DFT results

optB86b-vdW on r2SCAN geometries predicts that an iron atom occupying a titanium lattice site (Fe_Ti) in TiAl3 [I4/mmm, No. 139] (remark: not checked against measurements) has a solution energy of Fe relative to bulk Fe and bulk Ti of 1.25 eV.
r2SCAN on r2SCAN+rVV10 geometries predicts that one H2 molecule in Si30C10O55H30 model of organosilicate glass (SiCOH) with a methyl-to-silicon ratio of 1:3 (min.-energy site, 1 cell, d(center–nearest atom) = 2.82 Å in pristine glass, min. contact d(H···H) = 2.76 Å) (remark: not checked against measurements; the glass is a bond-switching model) has a ΔE_sol (free gas → dissolved state, negative if exothermic) of -0.04 eV.
r2SCAN+rVV10 predicts that one N2 molecule in bridged organosilica glass (SiCOH) with 25% CH2 and 75% O bridges (simulated as Si32C16O48H32) (most stable site in a single supercell, center 2.76 Å from the nearest unperturbed host atom, shortest guest–host distance d(N–H) = 2.59 Å) (remark: not checked against measurements; the glass is a bond-switching model) has a ΔE_sol (free gas → dissolved state, negative if exothermic) of -0.29 eV and a zero-point energy correction to the solution energy of 0.02 eV.
HSE06 on r2SCAN geometries predicts that an extra Sb atom in organosilicate glass (SiCOH) with CH2 as a quarter of its bridges (charge +3, Fermi level at mid-gap, mean over cells' lowest sites) (remark: not checked against measurements; the glass is a bond-switching model) has a dissolution energy with respect to a free Sb atom of 6.50 eV.
DD-PBE0 on r2SCAN geometries predicts that an excess Ru atom in non-crystalline Ta2O5 (total charge +2, E_F halfway between the band edges, sample mean over cells with the metal at each cell's lowest-energy site) (remark: not checked against measurements; a learned potential made the glass) has a dissolution energy with respect to a free Ru atom of -4.93 eV.
r2SCAN+rVV10 on r2SCAN geometries predicts that an excess Ga atom in non-crystalline Si3N4 (total charge +3, E_F halfway between the band edges, sample mean over cells with the metal at each cell's lowest-energy site) (remark: not checked against measurements; a learned potential made the glass; the guest binds to a flaw of the glass in some cells) has a formation energy with μ_Ga = E(bulk Ga) of 2.93 eV and a dissolution energy with respect to a free Ga atom of -0.10 eV.
r2SCAN+rVV10 on rescaled r2SCAN geometries gives iodine trapped by the aluminum vacancy in Al3Sc [Pm-3m, No. 221] (I adjacent to 4 Sc and 8 Al, including the cost of creating the vacancy, HI as I source with H2 as by-product, elemental reservoir for the removed Al) (remark: not checked against measurements) an energy of solution ΔE_sol (ZPE not included) of 2.92 eV and a solution energy E_sol with r²SCAN ZPE of 2.93 eV.
optB86b-vdW on r2SCAN geometries gives a molybdenum atom occupying a tantalum lattice site (Mo_Ta) in TaN [P-6m2, No. 187] (remark: not checked against measurements) a solution energy of Mo relative to bulk Mo and bulk Ta of 1.38 eV.
PBEsol on r2SCAN geometries predicts that an excess Ru atom in non-crystalline Zr2Al2O7 (total charge +1, E_F halfway between the band edges, sample mean over cells with the metal at each cell's lowest-energy site) (remark: not checked against measurements; a learned potential made the glass; the glass settled further in some cells) has a formation energy with μ_Ru = E(bulk Ru) of 3.24 eV and a dissolution energy with respect to a free Ru atom of -4.52 eV.
optB86b-vdW on r2SCAN geometries gives a platinum atom occupying a carbon lattice site (Pt_C) in TaC [Fm-3m, No. 225] (remark: not checked against measurements) a dissolution energy of Pt with bulk Pt and diamond as reference states of 4.08 eV.
r2SCAN+rVV10 on rescaled r2SCAN geometries predicts that a bromine interstitial defect (Br_i) in CuAl2 [I4/mcm, No. 140] (bromine in its most stable position, adjacent to 4 Al and 4 Cu, off-site displacement of host Al, uptake from HBr with H2 evolution) (remark: not checked against measurements; the small cell strains the interstitial, raising its energy) has an energy of solution ΔE_sol (ZPE not included) of 2.96 eV and a solution energy E_sol with r²SCAN ZPE of 2.96 eV.
DD-PBE0 on r2SCAN geometries predicts that an excess In atom in non-crystalline SiO2 (total charge +1, E_F halfway between the band edges, sample mean over cells with the metal at each cell's lowest-energy site) (remark: not checked against measurements; a learned potential made the glass) has a dissolution energy with respect to a free In atom of -2.33 eV.
r2SCAN meta-GGA gives an interstitial Co solute atom in hydrogen-containing amorphous silicon nitride (SiN:H, 20% H) (total charge -1, E_F halfway between the band edges, sample mean over cells with the metal at each cell's lowest-energy site) (remark: not checked against measurements; the glass is a bond-switching model) a formation energy with μ_Co = E(bulk Co) of 1.67 eV and a dissolution energy with respect to a free Co atom of -2.96 eV.
r2SCAN on r2SCAN+rVV10 geometries gives one H2O molecule in amorphous porous organosilicate (SiCOH) with a 2:3 molar ratio of methyl groups to silicon (Si27C18O45H54 structural model) (most stable site in a single supercell, center 2.43 Å from the nearest unperturbed host atom, shortest guest–host distance d(H–O) = 1.93 Å) (remark: not checked against measurements; the glass is a bond-switching model) a ΔE_sol (free gas → dissolved state, negative if exothermic) of -0.39 eV.
RPBE on r2SCAN geometries predicts that Na on W's site in WC [P-6m2] (remark: not checked against measurements; may not be converged with the cell's size) has a solution energy of Na relative to bulk Na and bulk W of 6.40 eV.
r2SCAN+rVV10 gives one CO molecule in amorphous SiO2 (at one cell's lowest site, centred 3.07 Å from the nearest atom of the undisturbed glass, closest contact C to O 3.04 Å) (remark: not checked against measurements; a learned potential made the glass) a ΔE_sol (free gas → dissolved state, negative if exothermic) of -0.30 eV and a zero-point energy correction to the solution energy of 0.02 eV.
DD-PBE0 on r2SCAN geometries predicts that Ge interstitial in hydrogenated amorphous silicon carbonitride (a-SiCN:H, 39 at.% H) (total charge +1, E_F halfway between the band edges, sample mean over cells with the metal at each cell's lowest-energy site) (remark: not checked against measurements; the glass is a bond-switching model) has a dissolution energy with respect to a free Ge atom of -1.25 eV.
RPBE on rescaled r2SCAN geometries predicts that interstitial F in Ni2Si [Pnma] (most stable site, F next to 1 Si and 3 Ni, F taken from HF with release of H2) (remark: not checked against measurements) has an energy of solution ΔE_sol (ZPE not included) of 3.96 eV and a solution energy E_sol with r²SCAN ZPE of 3.91 eV.
PBEsol on rescaled r2SCAN geometries gives fluorine trapped by the platinum vacancy in PtAl2 [Fm-3m, No. 225] (F coordinated by 2 Al, vacancy formation energy included, F referenced to F2 gas and removed Pt to elemental Pt) (remark: not checked against measurements) an energy of solution ΔE_sol (ZPE not included) of -0.22 eV and a solution energy E_sol with r²SCAN ZPE of -0.21 eV.
r2SCAN meta-GGA predicts that a fluorine interstitial defect (F_i) in CoAl [Pm-3m, No. 221] (energetically preferred site, F with 2 Al and 2 Co neighbors, referenced to F2 gas) (remark: not checked against measurements; run without spin, though r2SCAN would give the crystal moments) has an energy of solution ΔE_sol (ZPE not included) of 1.44 eV and a ZPE-corrected solution energy of 1.49 eV.
r2SCAN meta-GGA gives hydrogen trapped by the tantalum vacancy in Ta2AlC [P63/mmc, No. 194] (H coordinated by 1 Al and 2 Ta, vacancy formation energy included, H referenced to H2 gas and removed Ta to elemental Ta) (remark: not checked against measurements) an energy of solution ΔE_sol (ZPE not included) of 3.26 eV and a ZPE-corrected solution energy of 3.34 eV.
RPBE on r2SCAN geometries predicts that interstitial Ru in W2C [P-31m] (remark: not checked against measurements) has a heat of solution of Ru from bulk ruthenium of 5.00 eV.
r2SCAN+rVV10 predicts that one Ne atom in amorphous SiOCN containing 11 atomic percent hydrogen (modeled as Si40O40N18C10H14) (most stable site in a single supercell, center 2.68 Å from the nearest unperturbed host atom, shortest guest–host distance d(Ne–H) = 2.70 Å) (remark: not checked against measurements; the glass is a bond-switching model) has a ΔE_sol (free gas → dissolved state, negative if exothermic) of -0.15 eV and a zero-point energy correction to the solution energy of 0.01 eV.
PBEsol on r2SCAN geometries gives Rh interstitial in hydrogenated amorphous silicon carbonitride (a-SiCN:H, 39 at.% H) (charge state 0, averaged over the lowest-energy site in each cell) (remark: not checked against measurements; the glass is a bond-switching model) a formation energy with μ_Rh = E(bulk Rh) of 1.97 eV and a dissolution energy with respect to a free Rh atom of -4.71 eV.
RPBE on rescaled r2SCAN geometries predicts that a sulfur interstitial defect (S_i) in NiAl [Pm-3m, No. 221] (lowest-energy site, S referenced to H2S with H2 as by-product) (remark: not checked against measurements) has an energy of solution ΔE_sol (ZPE not included) of 4.13 eV and a solution energy E_sol with r²SCAN ZPE of 4.07 eV.
rev-vdW-DF2 on r2SCAN+rVV10 geometries predicts that one He atom in hydrogen-containing amorphous carbon (36 at.% H, cell formula C96H54) (most stable site in a single supercell, center 2.92 Å from the nearest unperturbed host atom, shortest guest–host distance d(He–H) = 2.92 Å) (remark: not checked against measurements; the glass is a bond-switching model) has a ΔE_sol (free gas → dissolved state, negative if exothermic) of -0.07 eV.
HSE06 on r2SCAN geometries predicts that an excess Co atom in non-crystalline Al2O3 (total charge +3, E_F halfway between the band edges, sample mean over cells with the metal at each cell's lowest-energy site) (remark: not checked against measurements; a learned potential made the glass; an electronic state is unsure) has a dissolution energy with respect to a free Co atom of -1.09 eV.
PBEsol on rescaled r2SCAN geometries predicts that interstitial Ar in Mo [Im-3m] (most stable site, Ar next to 4 Mo, Ar taken from Ar gas) (remark: not checked against measurements) has an energy of solution ΔE_sol (ZPE not included) of 12.21 eV and a solution energy E_sol with r²SCAN ZPE of 12.28 eV.
r2SCAN meta-GGA gives an extra Sb atom in fluorosilicate glass (SiOF) with 7% F (charge 0, mean over cells' lowest sites) (remark: not checked against measurements; the glass is a bond-switching model) a formation energy with μ_Sb = E(bulk Sb) of 2.67 eV and a dissolution energy with respect to a free Sb atom of 0.13 eV.
rev-vdW-DF2 on r2SCAN+rVV10 geometries predicts that one H2O molecule in non-crystalline SiOₓ of composition x = 1.5 (Si44O66 cell) (most stable site in a single supercell, center 2.69 Å from the nearest unperturbed host atom, shortest guest–host distance d(H–O) = 1.88 Å) (remark: not checked against measurements; the glass is a bond-switching model) has a ΔE_sol (free gas → dissolved state, negative if exothermic) of -0.58 eV.
r2SCAN meta-GGA predicts that an interstitial Pb in fluorinated silica glass (SiOF) containing 7% F (total charge +2, E_F halfway between the band edges, sample mean over cells with the metal at each cell's lowest-energy site) (remark: not checked against measurements; the glass is a bond-switching model) has a formation energy with μ_Pb = E(bulk Pb) of 2.40 eV and a dissolution energy with respect to a free Pb atom of -0.42 eV.
r2SCAN on r2SCAN+rVV10 geometries gives one HCl molecule in hydrogenated amorphous silicon carbide (a-SiC:H, 42 at.% H, Si40C44H60 cell) (min.-energy site, 1 cell, d(center–nearest atom) = 1.76 Å in pristine glass, min. contact d(H···H) = 1.44 Å) (remark: not checked against measurements; the glass is a bond-switching model; for the intact gas, which may also react with the glass) a ΔE_sol (free gas → dissolved state, negative if exothermic) of 0.55 eV.